When Mn at the Σ13 (510)[001] symmetric tilt grain boundary in fcc Cu (substituting for Cu, 3.07 solute atoms per nm²) is calculated with LDA + Landauer transport (remark: the same calculation in r2SCAN missed its lab check on pure metals' clean boundaries; what a magnetic solute adds depends strongly on the functional; may not be converged), the change in specific resistance relative to the clean grain boundary is 0.065 fΩ m², the area-specific resistance is 0.174 fΩ m², the mean probability of electron backscattering at the interface is 16.4 % and the Landauer conductance per unit area is 0.9471 ×10¹⁵ S/m².